Calculated properties

1. bare Cu(111) surface, reaction Hf(NMe2)4 → Hf(NMe2)3* + NMe2* (Hf(NMe2)4 = tetrakis(dimethylamido)hafnium) at a full inhibitor layer of hexanethiol (bound by HexSH → C6H13S* + ½ H2; 6.1 per nm²), less one molecule per cell,, 1.48 nm² cell, gas at 10 Pa: transition-state theory on r2SCAN+rVV10 (remark: not checked against measurements; a surface atom is drawn up, over an unknown barrier; from a constrained structure, not a true saddle; its electronic state is in doubt; with estimated vibrations) log10 of the prefactor of the reaction from the adsorbed state in s⁻¹ at 250 °C 9.9, common logarithm of the forward reaction rate coefficient (per second, from the adsorbed state) at 250 °C -33.9
2. MeOH adsorbed on bare θ-TaN(0001), ending in Ta, coverage 1.12 per nm², intact: rev-vdW-DF2 (remark: the surface is metastable, as it has a lower form; at best metastable, as a reacted form is lower in r2SCAN+rVV10) length of the shortest adsorbate-to-surface O-Ta bond 2.21 Å
3. gas-phase reaction SiH2(CH3)2 → SiH2CH3 + CH3: a collision-limit estimate on CCSD(T)//PBE0-D3(BJ) with Lindemann falloff (remark: not checked against measurements) log10(k_max / s⁻¹) at 300 °C in 100 Pa N2, with k_max an upper bound on the rate constant -15.3
4. perovskite cell of 4 SrTiO3 units with co-substitution of 1 Sr by La and 1 Ti by Al, lowest arrangement found, (111) film at 0% biaxial strain, space group P1, pseudocubic axes a ≤ b ≤ c: DFT (PBEsol) (remark: the same calculation in r2SCAN+rVV10 missed its lab check; functionals disagree on how polar it is; for one orientation of the dopants; the cell is polar, so this may be a frozen ferroelectric's response; r2SCAN+rVV10 missed a lab check of how strain shifts anatase's soft mode; omits the quantum motion that keeps real SrTiO3 non-polar) a-axis soft-mode frequency 88 cm^-1, soft-mode wavenumber along b 93 cm^-1, soft-mode wavenumber along c 145 cm^-1, soft-mode share of the a-axis lattice permittivity 0.26, Δε_soft/ε_ion along b 0.66, soft-mode share of the c-axis lattice permittivity 0.13
5. unsupported 8-cation-layer ZrO2 (011) slab cleaved from the centrosymmetric orthorhombic Pbcn phase, indexed on a 5.0 × 5.6 × 5.2 Å cell, bare: r2SCAN+rVV10 (remark: not checked against measurements; the Pbcn crystal isn't quite a minimum; the film left that phase as it relaxed, and what it became depends on the search) average bond length of 2-fold coordinated surface O 2.01 Å, average Bader charge of 2-fold coordinated surface O -1.27 e, average bond length of 3-fold coordinated surface O 2.09 Å, average Bader charge of 3-fold coordinated surface O -1.31 e
6. dissociative attachment process e + AsOBr → O + AsBr⁻ in the gas phase: ωB97M-V//ωB97X-D3(BJ) (remark: not checked against measurements) thermochemical threshold at 0 K 3.65 eV
7. diamond cubic Si (space group Fd-3m), Au on Si's site next to Sb on Si's site, net spin 1 μB at charge +1 and 2 μB at charge 0: r2SCAN meta-GGA (remark: the spin is unsure; such values missed their lab check) ΔE_rel at q = +1, initial geometry q = 0 0.05 eV, S_HR in charge state +1, from the geometry of charge state 0 3.4, effective phonon energy ħΩ in charge state +1, along the +1/0 configuration coordinate 15 meV, ΔE_rel at q = 0, initial geometry q = +1 0.08 eV, S_HR in charge state 0, from the geometry of charge state +1 4.9, effective phonon energy ħΩ in charge state 0, along the +1/0 configuration coordinate 17 meV
8. amorphous-phase Ga2O3, Ga atom (bonded to 5 O; 3.53 Å from the defect) at interstitial H (charge -1; as H on metal; nearest metals Ga at 1.7 Å, Ga at 1.8 Å, Ga at 2.6 Å, Ga at 3.2 Å and Ga at 3.4 Å): LAK on r2SCAN geometries (remark: such values missed their lab check; a learned potential made the glass; usually not the lowest form at this charge) ⁷¹Ga quadrupolar coupling constant C_Q 9.5 MHz